With BEEF-vdW, we obtain for Al4PtRh3 (space group Pmmm, no. 47) (at 6 GPa) a near-Fermi-level density of states (DOS, window half-width ≈ 0.2 eV) of 0.280 states/eV per atom.
With r2SCAN+SOC, we obtain for ZrNbSi2As2 (space group P4mm) (on the lattice of TiNbSi2As2) a near-Fermi-level density of states (DOS, window half-width ≈ 0.2 eV) of 0.248 states/eV per atom.
With hybrid DFT (HSE06), we obtain for CuWTi (space group P4/nmm, no. 129) a near-Fermi-level density of states (DOS, window half-width ≈ 0.2 eV) of 0.391 states/eV per atom.
Calculations on HfCu2P2 (space group P-3m1, no. 164) (at 8 GPa) with optB88-vdW yield a near-Fermi-level density of states (DOS, window half-width ≈ 0.2 eV) of 0.121 states/eV per atom.
With DFT (PBEsol), we obtain for Ga5CuZr3 (space group P-62m, no. 189) a near-Fermi-level density of states (DOS, window half-width ≈ 0.2 eV) of 0.681 states/eV per atom, a G_VRH of 53.82 GPa, a VRH Young's modulus of 140.8 GPa, an elastic stiffness c11 of 172.5 GPa, an elastic stiffness c12 of 92.09 GPa and an elastic stiffness c13 of 96.25 GPa.
When unstrained MnRh (tetragonal CuAu (L1_0) type, P4/mmm) is measured, the ordered moment is 2.3 μB (for Mn, 77 K, neutron diffraction). With AM05, we obtain for MnRh (space group Pm-3m) (+2.4% biaxial strain in the (110) plane) a near-Fermi-level density of states (DOS, window half-width ≈ 0.2 eV) of 0.843 states/eV per atom, an average electron speed at the Fermi level of 3.726 10⁵ m/s, a spin polarization ratio near the Fermi energy of 77.47 %, a maximum local spin moment of 3.416 μB, an energy difference ΔE with respect to the unstrained lattice of 16.80 meV per atom and an average in-plane stress (tensile positive) of 8.002 GPa.
Calculations on GaTi6N (space group R-3, no. 148) with vdW-DF3-opt1 yield a near-Fermi-level density of states (DOS, window half-width ≈ 0.2 eV) of 1.007 states/eV per atom.
Calculations on Sn2W (space group I4/mcm, no. 140) with HSEsol+SOC yield a near-Fermi-level density of states (DOS, window half-width ≈ 0.2 eV) of 0.273 states/eV per atom.